Formula; Space group; Case; Method; Remark; Result
Ca2AsH; P-6m2; pressure: 6 GPa; DFT (PBEsol); -; calculated minimum vertical band gap 1.702 eV
CaHfS3; P3m1; -; DFT (PBEsol); -; compression modulus 72 GPa
Li8MnO6; R-3; at 2.5 GPa; LAK; doubtful; direction-averaged hole mass mh (harmonic mean) 1.529 m_0
double perovskite InKCs2F6; -; -; DFT (PBE); doubtful; direction-averaged hole mass mh (harmonic mean) 6.938 m_0
TiWSeTe3; P3m1; pressure: 3 GPa; DFT-LDA; -; V/N 21.9 Å³/atom
Cd5MgS3Se3; P3m1; -; DFT (PBE); -; enthalpy of formation -0.75 eV/atom
NbTi4N5; C2/m; uniaxial strain ε = -2% along [100]; r2SCAN meta-GGA; -; density of states within about 0.2 eV of the Fermi energy 0.418 states/eV per atom
HfSiO4; Cmmm; -; RPBE+U; -; average electron effective mass 0.50 m_0
Mn2LaLiF8; I422; -; PBE+U; -; magnetization M 0.00 μ_B/atom
orthorhombic ZnGeN2; Pna21; -; r2SCAN meta-GGA; doubtful: it includes the strain energy of another functional's geometry; energy per atom referenced to the R3m structure -199.5 meV atom⁻¹
Na5AgTe3; P-62m; -; HSE06@PBE; -; calculated bandgap energy 1.35 eV
NaCaAsO4; Pnma; +1.5% biaxial strain in the (001) plane; PET-OMat-S (machine-learned potential); -; lowest optical-branch frequency at the BZ center (negative for an imaginary mode) 76.47 cm⁻¹
ordered Sc0.5In0.5N; P4/mmm; uniaxial strain ε = -0.5% along [001]; GW (G0W0@PBE); -; calculated minimum vertical band gap 1.798 eV
ordered Mg1.5Cd0.5NiTe3; Pm; -; DFT (PBE); -; V/N 30.8 Å³/atom
WNb2Hf3N6; Cmmm; -; PET-OMat-S (machine-learned potential); -; enthalpy of formation -1.19 eV/atom
GaIn2BiO6; R3; -; r²SCANh; -; calculated bandgap energy 2.71 eV